{"compound": "monoclinic Fe2Co3Ni2", "space_group": "C2/m, #12", "system": "(100)-oriented surface, 11.5 Å thick layer", "method": "MACE-MPA-0 (machine-learned potential)", "surface energy [J/m2]": 2.6}
{"compound": "monoclinic Bi2Te2Se", "space_group": "P21/m, #11", "system": "(010)-oriented surface, 4.3 Å thick layer", "method": "DFT (LDA)", "remark": "doubtful: it includes the strain energy of another functional's geometry", "surface energy [J/m2]": 0.3}
{"compound": "monoclinic gallium tantalate", "space_group": "C2/m, #12", "system": "(001)-oriented surface, 6.4 Å thick layer", "method": "SOGGA", "surface energy [J/m2]": 0.5}
{"compound": "orthorhombic Mg3S2Se", "space_group": "Immm, #71", "system": "(100)-oriented surface, 3.7 Å thick layer", "method": "DFT (r2SCAN)", "surface energy [J/m2]": 0.7}
{"compound": "YAuO2", "space_group": "P63/mmc", "system": "(10-10) surface, 12.2 Å film", "method": "DFT (LDA)", "remark": "doubtful: it includes the strain energy of another functional's geometry", "surface energy [J/m2]": 1.0}
{"compound": "Li3OsO4", "space_group": "C2/m", "system": "(010) surface, 5.8 Å film", "method": "r²SCAN+D3(BJ)", "remark": "not the ground state; doubtful: it includes the strain energy of another functional's geometry", "surface energy [J/m2]": 1.5}
{"compound": "Ca2Pd3", "space_group": "P4/mbm", "system": "(100) surface, 7.0 Å film", "method": "DFT (r2SCAN)", "surface energy [J/m2]": 1.0}
{"compound": "tetragonal Rh2Pt", "space_group": "I4/mmm, #139", "system": "(110)-oriented surface, 9.5 Å thick layer", "method": "DFT-PBEsol", "surface energy [J/m2]": 2.7}
{"compound": "trigonal In2Ga2AsSb3", "space_group": "P3m1, #156", "system": "(11-20)-oriented surface, 4.4 Å thick layer", "method": "hybrid DFT (HSE06)", "remark": "doubtful: it includes the strain energy of another functional's geometry", "surface energy [J/m2]": 0.3}
{"compound": "tetragonal Hf4CuP", "space_group": "P4/mcc, #124", "system": "(101)-oriented surface, 4.0 Å thick layer", "method": "r²SCAN+SOC", "remark": "doubtful: it includes the strain energy of another functional's geometry", "surface energy [J/m2]": 1.9}
{"compound": "tetragonal La3ScZn4", "space_group": "P4/mmm, #123", "system": "(110)-oriented surface, 9.8 Å thick layer", "method": "PET-MAD-S 1.6 (machine-learned potential)", "surface energy [J/m2]": 0.9}
{"compound": "hexagonal SrCuAs", "space_group": "P-6m2, #187", "system": "(11-20)-oriented surface, 10.4 Å thick layer", "method": "vdW-DF2", "remark": "doubtful: it includes the strain energy of another functional's geometry", "surface energy [J/m2]": 0.8}